At the r²SCAN level, Ru on the Si site (Ru_Si) in 4H-SiC (on the hexagonal site of Si, net spin 0 μB at charge 0 and 1 μB at charge -1) (remark: such values missed their lab check) shows a luminescence band width at 0 K for capture of a hole by the defect with charge -1 of 0.36 eV.